Simulation summary

formula & symmetry & theory & cell parameter a [Å] & lattice constant c [Å] & theoretical density [g/cc] & average nearest-neighbor distance [Å] & smallest first-neighbour distance of selenium [Å] & longest Se–neighbour distance in the first coordination sphere [Å] \\
\hline
ordered WSe$_{1.5}$Te$_{0.5}$ & P$\bar{3}$m1, #164 & rVV10 & 3.411 & 26.95 & 8.956 & 2.610 & 2.578 & 2.586 \\